Simulation summary

compound, space group, method, remark, result
rhombohedral magnesium molybdenum oxide (Mg3MoO6), R3, r²SCAN, -, lattice thermal conductivity along a at 600 K by the Boltzmann equation in r2SCAN 3.57 W/(m K); lattice thermal conductivity along b at 600 K by the Boltzmann equation in r2SCAN 3.57 W/(m K); lattice thermal conductivity along c at 600 K by the Boltzmann equation in r2SCAN 3.15 W/(m K); free path beyond which half of the heat is carried at 600 K by the Boltzmann equation in r2SCAN 14.8 nm; mean lattice thermal conductivity with one isotope of each element at 600 K by the Boltzmann equation in r2SCAN 3.45 W/(m K); share of the heat-carrying phonons' scattering that is by four-phonon collisions at 600 K by the Boltzmann equation in r2SCAN 9.6 %
Al4TiO8, C2/m, r²SCAN, -, lattice thermal conductivity along a at 600 K by the Boltzmann equation in r2SCAN 5.27 W/(m K); lattice thermal conductivity along b at 600 K by the Boltzmann equation in r2SCAN 14.28 W/(m K); lattice thermal conductivity along c at 600 K by the Boltzmann equation in r2SCAN 6.28 W/(m K); free path beyond which half of the heat is carried at 600 K by the Boltzmann equation in r2SCAN 9.8 nm; mean lattice thermal conductivity with one isotope of each element at 600 K by the Boltzmann equation in r2SCAN 8.77 W/(m K); share of the heat-carrying phonons' scattering that is by four-phonon collisions at 600 K by the Boltzmann equation in r2SCAN 11.5 %
rhombohedral calcium hafnate, R3c, r²SCAN, -, lattice thermal conductivity along a at 600 K by the Boltzmann equation in r2SCAN 4.16 W/(m K); lattice thermal conductivity along b at 600 K by the Boltzmann equation in r2SCAN 4.16 W/(m K); lattice thermal conductivity along c at 600 K by the Boltzmann equation in r2SCAN 4.11 W/(m K); free path beyond which half of the heat is carried at 600 K by the Boltzmann equation in r2SCAN 26.5 nm; mean lattice thermal conductivity with one isotope of each element at 600 K by the Boltzmann equation in r2SCAN 4.15 W/(m K); share of the heat-carrying phonons' scattering that is by four-phonon collisions at 600 K by the Boltzmann equation in r2SCAN 7.9 %
orthorhombic hafnium molybdenum oxide (HfMoO4), Cmmm, r²SCAN, without scattering by electrons or spins, lattice thermal conductivity along a at 600 K by the Boltzmann equation in r2SCAN 7.16 W/(m K); lattice thermal conductivity along b at 600 K by the Boltzmann equation in r2SCAN 5.27 W/(m K); lattice thermal conductivity along c at 600 K by the Boltzmann equation in r2SCAN 11.09 W/(m K); mean lattice thermal conductivity with one isotope of each element at 600 K by the Boltzmann equation in r2SCAN 7.89 W/(m K); lattice thermal conductivity in its best direction at 600 K by the Boltzmann equation in r2SCAN 11.09 W/(m K)
Ca2Al2O5, Ima2, r²SCAN, -, lattice thermal conductivity along a at 600 K by the Boltzmann equation in r2SCAN 2.97 W/(m K); lattice thermal conductivity along b at 600 K by the Boltzmann equation in r2SCAN 3.23 W/(m K); lattice thermal conductivity along c at 600 K by the Boltzmann equation in r2SCAN 3.53 W/(m K); free path beyond which half of the heat is carried at 600 K by the Boltzmann equation in r2SCAN 9.2 nm; mean lattice thermal conductivity with one isotope of each element at 600 K by the Boltzmann equation in r2SCAN 3.25 W/(m K); share of the heat-carrying phonons' scattering that is by four-phonon collisions at 600 K by the Boltzmann equation in r2SCAN 18.3 %